{"compound": "Zn2SiO4 phase II", "system": "biaxial ε_∥ = -1%, (001) plane", "method": "DFT-PBEsol", "energy relative to the unstrained cell [meV/atom]": 0.724, "mean in-plane stress, positive in tension [GPa]": -1.091}
{"compound": "MgAg2GeTe4", "space_group": "I-4", "system": "-1.6% biaxial strain in the (001) plane", "method": "PET-MAD-S 1.6 (machine-learned potential)", "energy relative to the unstrained cell [meV/atom]": 1.952, "mean in-plane stress, positive in tension [GPa]": -0.621}